First-principles data

| compound | case | method | remark | result |
|---|---|---|---|---|
| aqueous cleavage of the Si-Ge bond of Si(OH)-Ge at a corner of a ten-atom cage cut from silicon and capped with H, as on a (111) face, with Si elsewhere (a cluster model of SiGe) by HF | 3 further explicit waters, etchant at 1 mol/L, associative path | PBE0-D3(BJ)/SMD//B3LYP-D4 | this method missed its lab check; no saddle was found, so a constrained structure stands in for it | ΔG of TS2 vs. separated reactants (Si–Ge cleavage, 25 °C) 70.4 kJ/mol |
| aqueous Si(SiH₃)₃–Br + F⁻ reaction (Si–Br scission, cluster model of Si after halogen etching) | 2 further explicit waters, etchant at 1 mol/L, associative path | ωB97M-V/SMD//B3LYP-D4 | this method missed its lab check; no saddle was found, so a constrained structure stands in for it | ΔG of TS2 vs. separated reactants (Si–Br cleavage, 25 °C) -51.6 kJ/mol |
| Ge-O bond breaking by HF₂⁻(aq) in GeO₂ modeled as a Ge(OH)₃-OGe(OH)₃ cluster | no further explicit waters, etchant at 1 mol/L, associative path | ωB97M-V/SMD//B3LYP-D4 | this method missed its lab check; the vibrations don't confirm a saddle; with so few waters the separated reactants lie too high, so the etchant seems too reactive | ΔG(TS2, Ge–O cleavage + H transfer) vs. separated reactants at 25 °C 13.2 kJ/mol |
| the aqueous cleavage of the Si-N bond of SiF3-NHSi(OH)3 (a cluster model of silicon nitride) by water | 3 further explicit waters, in pure water, associative path | PBE0-D3(BJ)/SMD//B3LYP-D4 | this method missed its lab check; in ωB97M-V/SMD it lies below a neighboring minimum, so is no barrier from that side | ΔG‡(TS2, H transfer) measured from the separated reactants at 25 °C 0.9 kJ/mol |